Computed values

[PBE] Mg4SiGe in P4/mmm, no. 123: lowest zone-centre optic mode frequency (negative when imaginary) = 135.4 cm^-1
[MACE-MPA-0 (machine-learned potential)] IrCo3Si4 in R3, -3% biaxial strain in the (0001) plane, other dimensions held: lowest zone-centre optic mode frequency (negative when imaginary) = 164.1 cm^-1